When CaCuIn6 (space group P4/mmm) is calculated with r2SCAN, the reflectance (450 nm) is 73 %, the reflectance (550 nm) is 69 %, the reflectance (633 nm) is 70 % and the reflectance (650 nm) is 70 %.
We ran r2SCAN on CsUBS4 (space group P21/m) and found that its volume is 24.6 Å³/atom.
When Au2Sr2Ge (space group C2/m, No. 12) is calculated with r2SCAN, the energy of formation is -0.74 eV/atom.
When δ-ULu6O12 is calculated with r2SCAN, the bulk over shear modulus is 2.46, the longitudinal sound speed is 4.96 km/s, the transverse sound speed is 2.55 km/s, the mean sound speed is 2.86 km/s, the Debye temperature is 358 K and the minimum lattice thermal conductivity is 1.0 W/(m K).
We ran r2SCAN+rVV10 on PaOTeBr (space group R3m, No. 160) and found that its hole mass (in the ab plane) is 1.0 m_e and its hole mass (along c) is 6.6 m_e.
When ZrPt2Ag (space group P4/mmm) is calculated with r2SCAN, the plasma frequency is 4.79 eV, the rms Fermi velocity is 7.45 ×10⁵ m/s, the resistivity times mean free path is 16.5 ×10⁻¹⁶ Ω m², the lowest plasma frequency is 4.01 eV, the highest plasma frequency is 5.14 eV and the resistivity times mean free path along best axis is 14.0 ×10⁻¹⁶ Ω m².
When UTh3Sr3N8 (space group R-3m, No. 166) is calculated with r2SCAN, the mean electron mass is 2.10 m_e.
When FeSc2Ge2 (space group C2/m, No. 12) is calculated with r2SCAN, the largest spin moment within a sphere is 2.29 μB.